Calculated properties

Mg2Cd2HgSe5 in R3m by DFT (PBEsol) => volume 28 Å³ per atom